Calculations on a neutral Ge vacancy (next to 2 Ge and 2 Si) in SnSi2Ge3 in Imm2 (30-atom cell, from the pure elements) with PBEsol (remark: doubtful: it includes the strain energy of another functional's geometry) yield an E_form of 3.00 eV. With GFN1-xTB (tight binding), we obtain for Se incorporated on the S sublattice (3-fold site) in Mo6SnS8 Chevrel phase (doped with 12.5% selenium) a mean density of states in a window of roughly ±0.4 eV centred on EF of 0.602 states/eV per atom. With PBE, we obtain for Cr23C6-type Co23B6 (remark: doubtful: it includes the strain energy of another functional's geometry) a formation energy from the elements of -0.14 eV/atom. With AM05, we obtain for a neutral Sn vacancy in SnGeO4 in Cmmm (24-atom cell) a theoretical largest eigenvalue gap in the neighborhood of the Fermi level of 0.809 eV and a theoretical highest occupied to lowest unoccupied eigenvalue gap of 0.000 eV. With r²SCAN, we obtain for the (010) surface of HfMoAs2 in Imm2 (5.3 Å film) a mean density of states in a window of roughly ±0.2 eV centred on EF of 0.761 states/eV per atom. With PBE, we obtain for the AlTaO4(001) surface in #12 (6.2 Å thick film) a conduction band minimum below the vacuum level of 2.38 eV. Calculations on the (110) facet of diamond (C) (8.8 Å slab, dangling bonds saturated with H) with r²SCAN yield a nucleus-to-nucleus film thickness excluding hydrogen atoms of 7.510 angstrom and a d_min (non-H atoms only) of 1.522 angstrom. Calculations on the GaAlSb2(010) surface in #8 (11.2 Å thick film) with PBE yield a ⟨dNN⟩ of 2.764 angstrom, a geometric slab thickness excluding atomic radii of 9.304 angstrom and a shortest nearest-neighbor distance of 2.680 angstrom.